When the recoil ejection of SiBr from the surface of H-passivated Si(111) (one H per top-layer Si) after substitution of Br for H at 2.6 nm⁻² (T = 0 K, supercell area 1.15 nm², outward normal recoil of the whole SiBr species, with its Si atom 2.25 Å deeper than the topmost atom and 3 Si–Si bonds to the surface) is calculated with r2SCAN, the mean length of its Si-Si bonds to the surface before the kick is 2.35 Å, the Si-Br bond length within the group before the kick is 2.25 Å and the Σq_Bader of the group before the kick is -0.11 e.